Computed values

With HISS, we obtain for an N vacancy with added O near the interface of SiO2 on Si3N4 (model 2) (0.0 Å from interface 1 on the amorphous Si3N4 side) (remark: one site in one model; the same calculation in HSE06 missed its lab check) a transition level above valence band of amorphous Si3N4 (+1/0) of 2.50 eV and a transition level above valence band of amorphous Si3N4 (0/-1) of 3.52 eV.